Computed values

We ran r²SCAN on an extra K atom in silicon-rich hydrogenated amorphous silicon nitride (SiN:H) with 13% H (charge +1, mean over cells) (remark: not checked against measurements; the glass is a bond-switching model; a lower path may be missing) and found that its overall barrier to travel 10 Å from the most stable position is 5.93 eV.
When an ordered monolayer of the carboxylic acid C12H24O2 (R-COOH → RCOO* + H*, R = undecyl, H* on a surface anion) on clean (001) surface of monoclinic WO3 is calculated with optB88-vdW on rev-vdW-DF2 geometries (remark: not checked against measurements; a small difference, which magnifies errors; at one density or more, protons moved, so the layer isn't quite the equation's product), the ΔE_rxn per additional molecule for a coverage change from 1.84 to 3.69 nm⁻² (exothermic if negative) is -2.8 eV.
We ran r²SCAN on the Va_Al–O_N center in aluminum nitride (q = -2, point group Cs) and found that its average distance between the defect O atom and 3 neighboring Al atoms is 1.821 Å and its total spin magnetic moment is 0 μB.
We ran LAK on r²SCAN geometries on an H atom (neighbours Ga at 1.56 Å (which has 4 O); nearest O at 2.45 and 2.48 Å) at an O vacancy holding one H (charge -1; as H on metal; the missing O was bonded to 3 Ga; nearest metals Ga at 1.5 Å, Ga at 1.6 Å, Ga at 2.1 Å, Ga at 2.7 Å and Ga at 3.4 Å) in In-Ga-Zn oxide (amorphous, 1:4:1 metal atomic ratio) (remark: such values missed their lab check, which had only other elements; a learned potential made the glass; metals trap two of the electrons, and in HSE06 such forms are almost never as stable as charge +1) and found that its ²H quadrupolar coupling constant (C_Q) is 0.076 MHz and its EFG asymmetry parameter η is 0.12.
When the bond scission of adsorbed CH3CHC(CH)CHCHCH that gives CHCHCHCCH* and CH3CH* on the Si-terminated (111) surface of CoSi2 is calculated with r²SCAN+rVV10//rev-vdW-DF2 (remark: the same calculation in rev-vdW-DF2 missed its lab check), the activation energy from the adsorbed reactant is 0.86 eV.
We ran PBEsol ΔSCF on r²SCAN+rVV10 geometries on a surface Al atom (bonded to 5 O; 1.2 Å below the adsorbate-free surface's top heavy atom) beside reacted SiI4 (split into I3Si (on Al and O) and I (on Al)) on pristine (0001) facet of α-phase Al2O3 (adsorbed at an areal density of 0.73/nm²) (remark: its lab check passed, but had no case like this; other products may be lower) and found that its Al 2p3/2 chemical shift referenced to the substrate's own Al 2p3/2 line is -0.15 eV.
When *BH2Cl → *BH2 + *Cl over Mo(321) is calculated with optB88-vdW//rev-vdW-DF2 (remark: not checked against measurements), the reaction energy with each species adsorbed separately is -1.52 eV.
When the reaction Rh(CH2CHCH2)* → Rh* + CH2CHCH2* on Si-terminated MnP-type RhSi(011) (axes b < a < c) is calculated with optB88-vdW//rev-vdW-DF2 (remark: this method puts whole depositions too far uphill), the reaction energy with each species adsorbed separately is 0.70 eV.
When a Ga atom (bonded to 4 O; to 5 O without the defect; 2.81 Å from the defect) at interstitial H (charge -1; as H on metal; nearest metals Ga at 1.5 Å, Zn at 2.7 Å, Ga at 2.8 Å, Ga at 3.0 Å and In at 3.0 Å) in InGaZnO4 in a low-density amorphous state at 5.24 g/cm³ is calculated with LAK on r²SCAN geometries (remark: such values missed their lab check; a learned potential made the glass; usually not the lowest form at this charge), the gallium-71 quadrupolar coupling C_Q is 22.6 MHz.
When interstitial H at the coincidence interface of tetragonal MoSi2(110) with bcc Ta(110) (one solute atom per 1.06 nm², matched at 3:7 surface cells, rotated by 24.7°, Ta strained by 1.4% and -3.1%) is calculated with PBEsol (remark: the same calculation in r2SCAN missed its lab check; an idealized interface, with no sites tried inside the Ta; the conductor would break within itself first), the Rice-Wang strengthening energy per solute atom (positive = strengthening, negative = embrittling), solute remaining on the Ta surface is -0.56 eV.
When the gas-phase protolysis Ir(MeCp)(chd) + HCOOH → Ir(HCOO)(chd) + MeCpH (MeCpH: 1-methylcyclopentadiene, chd: 1,3-cyclohexadiene) is calculated with r²SCAN-D4//ωB97X-D3(BJ) (remark: the same calculation in ωB97M-V missed its lab check on transition metals' reaction enthalpies), the enthalpy of reaction at 298 K is 105.1 kJ mol⁻¹.
When dissociative electron capture by gaseous WClBr2 to give WBr2 + Cl⁻ is calculated with ωB97M-V//ωB97X-D3(BJ) (remark: not checked against measurements), the thermodynamic threshold (T = 0 K) is 0.85 eV.
When the I1 stacking fault on (0001) in Y (P63/mmc) is calculated with PBEsol on r²SCAN geometries (remark: not checked against measurements), the fault energy per unit area is 16.1 mJ/m².
We ran r²SCAN+rVV10//rev-vdW-DF2 on the reaction Ru(EtCp)(dmpd)* → Ru(EtCp)* + dmpd* on Ru(10-15) precovered with 11.8 H per nm² (1.69 nm² cell, dmpd: 2,4-dimethylpentadienyl) (remark: the same calculation in rev-vdW-DF2 missed its lab check on clean surfaces' barriers) and found that its activation energy from the adsorbed reactant is 0.43 eV, its energy of the activated complex relative to the reactant in the gas phase is -2.86 eV and its difference in gas-referenced transition-state energy between the covered and clean surfaces (covered − clean) is 1.27 eV.
We ran PBEsol at r²SCAN's lattice on the O_i–H_i center in bixbyite indium oxide (charge -1, C3 symmetry, local vibrational mode: the highest of 5, mainly a stretch of O-H) and found that its harmonic vibrational frequency is 3538 1/cm.
When Si randomly substituted for Ta in ditantalum nitride (P-3m1) (6.1 defects per 100 lattice sites, i.e. 9% of the Ta sublattice) is calculated with PBEsol (remark: many defects may have changed form on relaxing; a cell changed shape, which a film might not allow), the minimum interatomic distance r_min for Si-Si pairs is 2.36 Å, the minimum Si–N nearest-neighbor distance is 1.75 Å, the minimum Si–Ta nearest-neighbor distance is 2.51 Å, the minimum interatomic distance r_min for N-N pairs is 2.59 Å, the minimum N–Ta nearest-neighbor distance is 2.03 Å and the minimum interatomic distance r_min for Ta-Ta pairs is 2.81 Å.